Compound & Space group & Case & Functional & Remark & Formation enthalpy [eV/atom] & lab value \\
\hline
AgIn3SbAsSe2 & Pmm2 & 3 + 3 superlattice & PET-OMAD-S (machine-learned potential) & - & -0.23 & - \\
CoFeSc$_{4}$ & I422 & - & DFT (r2SCAN) & - & -0.02 & - \\
Cu$_{2}$CsCl$_{2}$I & P2$_{1}$/m & - & DFT (PBEsol) & - & -0.97 & - \\
NiCoFe$_{2}$ & Pmmm & - & DFT (LDA) & doubtful & 0.00 & - \\
GaPd$_{2}$Zr & P6$_{3}$/mmc & - & DFT (PBEsol) & - & -0.78 & - \\
TaNbFe2Ni4 & Pmma & 2 + 2 superlattice & DFT (PBEsol) & - & -0.24 & - \\
MgMnW2O8 & P2 & 1 + 1 superlattice & r2SCAN+rVV10 & not the ground state & -2.52 & - \\
GaAgSeS & P$\bar{4}$m2 & 2/2 superlattice & DFT (PBEsol) & - & -0.43 & - \\
Ti3Te & Cmcm & - & DFT (r2SCAN) & - & -0.36 & - \\
ErGdB$_{3}$C$_{2}$ & Pmmm & 2/2 superlattice & SevenNet-0 (machine-learned potential) & - & -0.57 & - \\
LuY & P$\bar{3}$m1 & 2/2 superlattice & r2SCAN-L & doubtful: it includes the strain energy of another functional's geometry & 0.01 & - \\
Cu$_{3}$Ti & Pmmn & - & DFT (LDA) & doubtful: it includes the strain energy of another functional's geometry & -0.09 & - \\
Ir2Co3Ni3 & Pmm2 & 1 + 1 superlattice & SevenNet-0 (machine-learned potential) & - & 0.05 & - \\
orthorhombic iridium monosilicide & - & - & DFT (PBEsol) & - & -0.73 & formation enthalpy = -134 kJ/mol (298 K) \\
Ge$_{2}$HfZrO$_{6}$ & Pc & 2/2 superlattice & SevenNet-l3i5 (machine-learned potential) & - & -2.43 & - \\
ruthenium carbide & P$\bar{6}$m2 & - & AM05 & - & 0.53 & - \\
Co$_{2}$FeMnSi$_{2}$ & Pmc2$_{1}$ & 1/1 superlattice & PET-OMat-S (machine-learned potential) & - & -0.43 & - \\
WTaS$_{4}$ & R3m & 2/2 superlattice & r2SCAN+D3(BJ) & - & -1.12 & - \\
U$_{2}$SOTe$_{2}$ & P$\bar{4}$m2 & 1/1 superlattice & SevenNet-l3i5 (machine-learned potential) & - & -1.39 & - \\
Cu$_{2}$As$_{2}$SeS & P2$_{1}$/c & 2/2 superlattice & AM05 & doubtful: it includes the strain energy of another functional's geometry & -0.05 & - \\
AuAgV & Cm & 1/1 superlattice & DFT (PBEsol) & - & 0.13 & - \\
CoFeLa$_{4}$Ba$_{2}$ & R3m & 2/2 superlattice & DFT (PBEsol) & - & 0.06 & - \\
Sn$_{2}$Co$_{4}$MnTi & P4/mmm & 1/1 superlattice & DFT (r2SCAN) & - & -0.27 & - \\
AuWZr$_{2}$ & P4/mmm & - & RPA@r2SCAN & - & -0.22 & - \\